| formula | symmetry | functional | bulk elastic modulus [GPa] | observed |
|---|---|---|---|---|
| Al | Fm-3m, #225 | PBE | 77 | bulk modulus = 75.2 GPa |
| InGaSe2 | P6_3mc, #186 | PET-MAD-S 1.6+D3(BJ) (machine-learned potential) | 30 | - |
| SrPbO3 | Imma | PBEsol | 117 | - |
| RhCo | P-6m2, #187 | PBE | 216 | - |
| CdMg2HgSTe3 | Pmm2, #25 | MACE-MPA-0 (machine-learned potential) | 37 | - |
| TaW | Pm-3m, #221 | PBE | 247 | - |
| CuSn4AuBi4 | C2 | PBE | 50 | - |
| LiBiHfTiO6 | R3, #146 | SevenNet-l3i5 (machine-learned potential) | 103 | - |
| VW2Si4Ge2 | Cm, #8 | MACE-MPA-0 (machine-learned potential) | 213 | - |
| Sc2AsPO8 | I-4m2, #119 | SevenNet-l3i5 (machine-learned potential) | 148 | - |
| CsRbPdCl6 | F-43m, #216 | LDA | 22 | - |
| Fe4Mn3Pt | P4/mmm, #123 | PET-OMat-S (machine-learned potential) | 142 | - |